{"compound": "rhombohedral Al1 N2 Y1", "space_group": "R-3m, no. 166", "system": "substitutional Hg impurity at the Y site, sublattice concentration 1/7", "method": "WC", "total magnetic moment per cell [Bohr magnetons]": 0.991, "largest local spin magnetic moment μ_spin [Bohr magnetons]": 0.105}
{"compound": "tetragonal ordered CsI0.5Br0.5", "space_group": "I4/mmm, no. 139", "system": "neutral Br vacancy, 32-atom simulation cell, -0.8% equibiaxial strain parallel to (001)", "method": "PBE", "remark": "doubtful", "total magnetic moment per cell [Bohr magnetons]": 0.001, "largest local spin magnetic moment μ_spin [Bohr magnetons]": 0.000}
{"compound": "trigonal ordered WS0.25Se1.75", "space_group": "P3m1, no. 156", "system": "neutral W vacancy (site 2 of 4), 36 atoms per supercell", "method": "LDA", "total magnetic moment per cell [Bohr magnetons]": 0.091, "largest local spin magnetic moment μ_spin [Bohr magnetons]": 0.015}
{"compound": "rhombohedral Bi1 Na1 O6 Ti2", "space_group": "R3, no. 146", "system": "neutral Na on the Ti site (6-fold site), 30 atoms per supercell", "method": "LDA", "total magnetic moment per cell [Bohr magnetons]": 0.993, "largest local spin magnetic moment μ_spin [Bohr magnetons]": 0.342}
{"compound": "cubic Cu2 Ni1", "space_group": "Fm-3m, no. 225", "system": "substitutional Mn impurity at the Ni site, sublattice concentration 1/8", "method": "PBE", "remark": "doubtful: the moment doesn't fit the electron count, so bands are partly filled on this k-mesh", "total magnetic moment per cell [Bohr magnetons]": 3.845, "largest local spin magnetic moment μ_spin [Bohr magnetons]": 3.604}
{"compound": "rock salt NaH", "system": "substitutional Sn impurity at the Na site, sublattice concentration 1/16", "method": "SCAN", "total magnetic moment per cell [Bohr magnetons]": 1, "largest local spin magnetic moment μ_spin [Bohr magnetons]": 0.285}
{"compound": "SnSi5C6", "space_group": "P3m1", "system": "B substituting for C (site 1 of 6), 1 in 18", "method": "r²SCAN", "remark": "doubtful", "total magnetic moment per cell [Bohr magnetons]": 0.202, "largest local spin magnetic moment μ_spin [Bohr magnetons]": 0.038}
{"compound": "orthorhombic Cl1 K1", "space_group": "Immm, no. 71", "system": "substitutional O impurity at the Cl site, biaxial ε∥ = -1% on (110), doping level 1/16", "method": "PBEsol", "total magnetic moment per cell [Bohr magnetons]": 1}
{"compound": "tetragonal Ge1 Hf1 O4", "space_group": "I41/a, no. 88", "system": "substitutional Bi impurity at the Ge site, sublattice concentration 1/4", "method": "r2SCAN+rVV10", "total magnetic moment per cell [Bohr magnetons]": 1, "largest local spin magnetic moment μ_spin [Bohr magnetons]": 0.163}
{"compound": "monoclinic Al1 Ga1 S3", "space_group": "C2/m, no. 12", "system": "substitutional Ge impurity at the Ga site, 16.7% Ge substitution", "method": "PBE", "total magnetic moment per cell [Bohr magnetons]": 0.927, "largest local spin magnetic moment μ_spin [Bohr magnetons]": 0.131}
{"compound": "LaBi2FeO6", "space_group": "R3", "system": "Sn substituting for Bi (6-fold site), 1 in 8", "method": "PBEsol", "total magnetic moment per cell [Bohr magnetons]": 19, "largest local spin magnetic moment μ_spin [Bohr magnetons]": 3.866}
{"compound": "monoclinic Al1 B1 N2", "space_group": "Pm, no. 6", "system": "neutral N self-interstitial, 32 atoms per supercell", "method": "LDA", "total magnetic moment per cell [Bohr magnetons]": 1, "largest local spin magnetic moment μ_spin [Bohr magnetons]": 0.174}
{"compound": "monoclinic Al1 Ga2 N3", "space_group": "Cm, no. 8", "system": "substitutional Mg impurity at the Al site (site 2 of 2), 16.7% Mg substitution", "method": "LDA", "remark": "doubtful", "total magnetic moment per cell [Bohr magnetons]": 0.000, "largest local spin magnetic moment μ_spin [Bohr magnetons]": 0.000}
{"compound": "monoclinic ordered In0.8Al0.2P", "space_group": "Cm, no. 8", "system": "neutral P vacancy (site 2 of 5), 30 atoms per supercell", "method": "LDA", "remark": "doubtful", "total magnetic moment per cell [Bohr magnetons]": 0.000, "largest local spin magnetic moment μ_spin [Bohr magnetons]": 0.000}
{"compound": "tetragonal ordered Mg0.5Cd0.25Zn0.25O", "space_group": "P4mm, no. 99", "system": "substitutional Al impurity at the Zn site, sublattice concentration 1/4", "method": "PBE+D3(BJ)", "remark": "doubtful", "total magnetic moment per cell [Bohr magnetons]": 0.013, "largest local spin magnetic moment μ_spin [Bohr magnetons]": 0.001}
{"compound": "orthorhombic Li2 Se1", "space_group": "Immm, no. 71", "system": "neutral Cu at an interstitial site, 24-atom simulation cell, +0.5% equibiaxial strain parallel to (110)", "method": "LDA", "remark": "doubtful", "total magnetic moment per cell [Bohr magnetons]": 0.001, "largest local spin magnetic moment μ_spin [Bohr magnetons]": 0.000}
{"compound": "GeSi3O8", "space_group": "C2/m", "system": "neutral Si vacancy (site 2 of 2), 36-atom cell", "method": "LDA", "remark": "doubtful: the moment doesn't fit the electron count, so bands are partly filled on this k-mesh", "total magnetic moment per cell [Bohr magnetons]": 2.74, "largest local spin magnetic moment μ_spin [Bohr magnetons]": 0.275}
{"compound": "ε-GaTe", "system": "substitutional P impurity at the Te site (site 1 of 2), sublattice concentration 1/16", "method": "rev-vdW-DF2", "remark": "doubtful: the moment doesn't fit the electron count, so bands are partly filled on this k-mesh", "total magnetic moment per cell [Bohr magnetons]": 0.516, "largest local spin magnetic moment μ_spin [Bohr magnetons]": 0.031}
{"compound": "HfTi3O8", "space_group": "P2", "system": "F substituting for O (site 3 of 4), 6.25% F", "method": "PBEsol", "total magnetic moment per cell [Bohr magnetons]": 1, "largest local spin magnetic moment μ_spin [Bohr magnetons]": 0.238}
{"compound": "rhombohedral Al3 N1 O3", "space_group": "R-3m, no. 166", "system": "substitutional Si impurity at the N site, sublattice concentration 1/4", "method": "revTPSS", "remark": "doubtful", "total magnetic moment per cell [Bohr magnetons]": 0.105, "largest local spin magnetic moment μ_spin [Bohr magnetons]": 0.025}
{"compound": "tetragonal ordered HfSn0.5Si0.5O4", "space_group": "I-4m2, no. 119", "system": "substitutional In impurity at the Si site, sublattice concentration 1/4", "method": "PBEsol", "total magnetic moment per cell [Bohr magnetons]": 0.989, "largest local spin magnetic moment μ_spin [Bohr magnetons]": 0.087}
{"compound": "rhombohedral Al2 In1 S6 Sc1", "space_group": "R3, no. 146", "system": "substitutional Ge impurity at the Al site (site 1 of 2), sublattice concentration 1/8", "method": "r²SCAN", "total magnetic moment per cell [Bohr magnetons]": 0.999, "largest local spin magnetic moment μ_spin [Bohr magnetons]": 0.195}
{"compound": "rhombohedral ordered AlP0.75Sb0.25", "space_group": "R3m, no. 160", "system": "substitutional S impurity at the P site (site 1 of 3), sublattice concentration 1/12", "method": "PBEsol", "remark": "doubtful", "total magnetic moment per cell [Bohr magnetons]": 0.334, "largest local spin magnetic moment μ_spin [Bohr magnetons]": 0.008}
{"compound": "GeSi3", "space_group": "P3m1", "system": "neutral H interstitial, 48-atom cell", "method": "PBE", "remark": "doubtful", "total magnetic moment per cell [Bohr magnetons]": 0.495, "largest local spin magnetic moment μ_spin [Bohr magnetons]": 0.021}